Computed values

Compound; Case; Theory; Remark; Impurity segregation energy with respect to a substitutional lattice site in bulk NiAl (negative if bound) [eV]
Ti substituting for Al at the Σ3 (112)[1-10] symmetric tilt grain boundary in CsCl-type NiAl; substituting for Al 3.6 Å from the boundary plane, one solute atom per 0.80 nm²; DFT (r2SCAN); not checked against measurements; -0.01